{"compound": "SnTe", "space_group": "Pnma", "system": "+5.4% shear strain between [010] and [001]", "method": "HSE", "calculated Eg (direct) [eV]": 0.909, "observed": "unstrained SnTe (Fm-3m): band gap 0.3 eV (0 K)"}
{"compound": "Cu2GaAlO4", "space_group": "P-3m1", "method": "PBE0", "calculated Eg (direct) [eV]": 4.057}
{"compound": "LuSF", "space_group": "No. 166", "system": "+1.12% shear deformation between [0001] and [112̄0]", "method": "r²SCAN", "calculated Eg (direct) [eV]": 3.590}
{"compound": "CdZn₂O₃", "space_group": "No. 36", "method": "evGW0@r2SCAN", "calculated Eg (direct) [eV]": 1.479}